First-principles data

DFT-r2SCAN run on orthorhombic Mn6Co5Ga (Cmmm, No. 65) finished: G-modulus = 100 GPa, elastic modulus (E) = 246 GPa
r2SCAN, for the best-conducting or the mean polarisation run on orthorhombic ErFe2Al (Pmma, No. 51) (remark: above a zero of ε1 at 0.70 eV that is too damped to count) finished: energy ħω_pl of the lowest plasma resonance (highest-conductivity or mean polarisation) = 14.95 eV
PBE0 run on rhombohedral CaHfBr6 (R-3, No. 148) finished: magnetization M = 0.0 Bohr magnetons per atom
a fit to the RPA's screening (on r2SCAN's bands) run on CdIn4As4Se (R3m) finished: screening parameter = 1.14 Å⁻¹